PBE0-D3(BJ)/SMD//B3LYP-D4 with 12 explicit outer waters predicts that the aqueous acid–base equilibrium [MoOF(OH)2(H2O)2] ⇌ H⁺ + [MoOF(OH)3(H2O)]⁻ (remark: the same calculation in ωB97M-V/SMD missed its lab check; the method's mean absolute error on like measurements is 2.2 log units) has a pKa at 25 °C of 5.7.